Computed values

## ordered Cd₀.₅Zn₀.₅Se (space group P-4m2)
DFT (LDA) results
remark: without LO-TO splitting
ω_max(Γ): 213 cm⁻¹